a BiScO3(100) slab in Pnma, no. 62 (11.7 Å thick) was studied in HSE, where its average nearest-neighbor distance equals 2.093 Å, its geometric slab thickness excluding atomic radii equals 10.61 Å and its minimum atomic pair distance r_min equals 1.971 Å.
Within r²SCAN, an Al2AuZr(010) slab in Cmcm, no. 63 (15.3 Å thick) is found to have an average nearest-neighbor distance of 2.667 Å, a geometric slab thickness excluding atomic radii of 13.46 Å and a minimum atomic pair distance r_min of 2.590 Å.
Within GGA-PBEsol, a Rh2Cr(10-10) slab in P6_3/mmc, no. 194 (9.2 Å thick) (remark: doubtful) is found to have an average nearest-neighbor distance of 2.463 Å, a geometric slab thickness excluding atomic radii of 8.162 Å and a minimum atomic pair distance r_min of 2.422 Å.
Within GGA-PBEsol, a slab model of the (100) surface of ZrYGe (thickness t ≈ 8 Å (ordered-cell indices), La substitution at the outermost Y sites) is found to have an average nearest-neighbor distance of 2.859 Å, a thickness d from the bottommost to the topmost atom of 6.496 Å and a nearest-neighbor distance between a substituted site and the rest of the film of 3.012 Å.
an InCuPd2Sc4(10-10) slab in R-3m, no. 166 (5.4 Å thick) was studied in r²SCAN, where its average nearest-neighbor distance equals 2.667 Å, its geometric slab thickness excluding atomic radii equals 4.622 Å and its minimum atomic pair distance r_min equals 2.547 Å.
a β-BiCsS2(001) slab in P2_1/c, no. 14 (7.2 Å thick) was studied in HSE, where its average nearest-neighbor distance equals 2.722 Å, its geometric slab thickness excluding atomic radii equals 6.339 Å and its minimum atomic pair distance r_min equals 2.438 Å.
a Ge3SSeTe(010) slab in Cm, no. 8 (5.9 Å thick) was studied in GGA-PBEsol, where its average nearest-neighbor distance equals 2.485 Å, its geometric slab thickness excluding atomic radii equals 4.133 Å and its minimum atomic pair distance r_min equals 2.224 Å.
The (001) surface of RhAsS in P213 (5.8 Å film) was studied in HSE, where its average nearest-neighbor distance equals 2.273 Å, its geometric slab thickness excluding atomic radii equals 4.144 Å and its minimum atomic pair distance r_min equals 2.254 Å.